Simulation summary

| compound | system | functional | remark | result |
|---|---|---|---|---|
| hexafluorobutadiene adsorbed on a free sheet of graphene | intact molecule, surface coverage 0.77 nm^-2 | r2SCAN+rVV10 | - | deformation energy of the substrate 0.00 eV; E_def(adsorbate) 0.06 eV; ΔE_int of the deformed adsorbate and slab -0.55 eV; ΔE_c,nl on adsorption (nonlocal dispersion term) -0.35 eV |
| WCl5 adsorbed on the clean m-HfO2(-111) surface | intact molecule, surface coverage 0.76 nm^-2 | r2SCAN+rVV10 | - | deformation energy of the substrate 1.96 eV; E_def(adsorbate) 1.64 eV; ΔE_int of the deformed adsorbate and slab -7.33 eV; ΔE_c,nl on adsorption (nonlocal dispersion term) -0.69 eV; adsorption-induced change in zero-point energy 0.03 eV; largest harmonic wavenumber of the adsorbed species 388 cm-1 |
| MeCHO adsorbed on hydroxylated monoclinic ZrO2(-111), with 4.5 bridging OH per nm² | coverage 0.75 per nm², intact | r2SCAN+rVV10 | a bond of the surface opens | deformation energy of the substrate 1.62 eV; E_def(adsorbate) 1.59 eV; ΔE_int of the deformed adsorbate and slab -4.56 eV; ΔE_c,nl on adsorption (nonlocal dispersion term) -0.21 eV |
| GaEt3 adsorbed on TiN(111), with a full layer of NH in the places of the next N | intact molecule, surface coverage 1.08 nm^-2 | r2SCAN+rVV10 | an idealized termination | deformation energy of the substrate 0.01 eV; E_def(adsorbate) 0.02 eV; ΔE_int of the deformed adsorbate and slab -0.86 eV; ΔE_c,nl on adsorption (nonlocal dispersion term) -0.59 eV |
| HBr on the (101) face of low-cristobalite SiO2 bearing 4.9 single silanol groups per nm² | intact molecule, surface coverage 0.61 nm^-2 | r2SCAN+rVV10 | - | deformation energy of the substrate 0.21 eV; E_def(adsorbate) 0.07 eV; ΔE_int of the deformed adsorbate and slab -0.68 eV; ΔE_c,nl on adsorption (nonlocal dispersion term) -0.09 eV; adsorption-induced change in zero-point energy 0.05 eV; largest harmonic wavenumber of the adsorbed species 1761 cm-1 |
| InCl3/Si(100) adsorption system, bare p(2×2) substrate with buckled dimers | intact molecule, surface coverage 0.85 nm^-2 | r2SCAN+rVV10 | partly dissociated, with a bond stretched by over 18%; at best metastable, as a reacted form is lower in r2SCAN+rVV10 | deformation energy of the substrate 1.06 eV; E_def(adsorbate) 2.90 eV; ΔE_int of the deformed adsorbate and slab -7.53 eV; ΔE_c,nl on adsorption (nonlocal dispersion term) -0.35 eV; adsorption-induced change in zero-point energy 0.02 eV; largest harmonic wavenumber of the adsorbed species 457 cm-1 |
| SiCl4 on the α-Al2O3(1-102) facet, hydroxylated with 4.1 terminal and 4.1 bridging OH per nm² | intact molecule, surface coverage 0.82 nm^-2 | r2SCAN+rVV10 | at best metastable, as a reacted form is lower in r2SCAN+rVV10 | deformation energy of the substrate 2.29 eV; E_def(adsorbate) 3.39 eV; ΔE_int of the deformed adsorbate and slab -6.89 eV; ΔE_c,nl on adsorption (nonlocal dispersion term) -0.62 eV; adsorption-induced change in zero-point energy 0.04 eV; largest harmonic wavenumber of the adsorbed species 823 cm-1 |
| atomic H adsorbed on β-Si3N4(0001) with 6.0 Si-H and 6.0 NH per nm² | coverage 0.67 per nm² | r2SCAN+rVV10 | - | deformation energy of the substrate 0.00 eV; ΔE_int of the deformed adsorbate and slab -0.13 eV; ΔE_c,nl on adsorption (nonlocal dispersion term) -0.05 eV; adsorption-induced change in zero-point energy 0.04 eV; largest harmonic wavenumber of the adsorbed species 252 cm-1 |
| atomic N adsorbed on fluorinated bixbyite Y2O3(111), with 3.1 bridging F per nm² | coverage 0.52 per nm² | r2SCAN+rVV10 | a bond of the surface opens | deformation energy of the substrate 2.57 eV; ΔE_int of the deformed adsorbate and slab -4.44 eV; ΔE_c,nl on adsorption (nonlocal dispersion term) -0.10 eV; adsorption-induced change in zero-point energy 0.10 eV; largest harmonic wavenumber of the adsorbed species 1178 cm-1 |
| SiMe2(NMe2)2 adsorbed on bare rutile SnO2(110) | intact molecule, surface coverage 0.78 nm^-2 | r2SCAN+rVV10 | at best metastable, as a reacted form is lower in r2SCAN+rVV10 | deformation energy of the substrate 0.84 eV; E_def(adsorbate) 1.12 eV; ΔE_int of the deformed adsorbate and slab -4.32 eV; ΔE_c,nl on adsorption (nonlocal dispersion term) -0.87 eV |
| CO adsorbed at a hydroxylated wurtzite ZnO(0001) surface bearing 5.6 OH in bridging sites per nm² | intact molecule, surface coverage 0.92 nm^-2 | r2SCAN+rVV10 | the slab has an unscreened polarization field; a bond of the surface opens | deformation energy of the substrate 3.07 eV; E_def(adsorbate) 0.86 eV; ΔE_int of the deformed adsorbate and slab -4.82 eV; ΔE_c,nl on adsorption (nonlocal dispersion term) -0.14 eV; adsorption-induced change in zero-point energy 0.11 eV; largest harmonic wavenumber of the adsorbed species 1406 cm-1 |
| ethanol adsorbed on clean Ru(0001) | intact molecule, surface coverage 0.99 nm^-2 | r2SCAN+rVV10 | - | deformation energy of the substrate 0.03 eV; E_def(adsorbate) 0.04 eV; ΔE_int of the deformed adsorbate and slab -1.08 eV; ΔE_c,nl on adsorption (nonlocal dispersion term) -0.34 eV |